DFT results

Within r2SCAN, Si7C (Pmm2, No. 25) (uniaxial strain ε = -1.2% along [010]) is found to have an a of 3.636 Å, a b of 7.264 Å, a cell parameter along the c axis of 5.193 Å, a calculated density of 2.525 g cm⁻³, an avg. NN distance r_NN of 2.130 Å and a shortest center-to-vertex distance in the Si coordination polyhedron of 1.929 Å.
LiHfSc2 (P4/mmm, No. 123) was studied in PBEsol, where its bulk elastic modulus equals 41 GPa.
InSrLa2 (P4/mmm, No. 123) was studied in r2SCAN, where its mean Fermi velocity ⟨v_F⟩ equals 2.055 10⁵ m/s, its direction-averaged ω_p equals 2.689 eV, its ab-plane unscreened plasma frequency equals 3.145 eV, its c-axis Drude plasma frequency equals 1.381 eV, its directionally averaged resistivity–mean free path product equals 19.18 10⁻¹⁶ Ω m² and its (ρλ)_ab equals 14.36 10⁻¹⁶ Ω m².
Within PET-OMAD-S (machine-learned potential), RhTi3 (Pm-3n, No. 223) is found to have a frequency of the lowest Γ-point optical mode (negative values denote imaginary frequencies) of 149.3 1/cm.